Computed values

A surface Ru atom (bonded to 9 Ru, and to Cl and Mo of the adsorbate; 0.1 Å above the adsorbate-free surface's top heavy atom; one of 2 alike) beside the adsorbed product of the step MoCl3* → MoCl2* + Cl* (earlier: MoCl5 dissociates at its bond to Cl, then the fragment gives Cl to the face) on uncovered (0001) face of ruthenium (adsorbate coverage of 0.99 per nm²) was studied in RPBE ΔSCF on r²SCAN+rVV10 geometries (remark: its lab check passed, but had no case like this; the product may have lower forms), where its BE(Ru 3d5/2) relative to the Fermi edge with single-line experimental calibration equals 279.70 eV and its XPS chemical shift of Ru 3d5/2 from the substrate component equals -0.30 eV.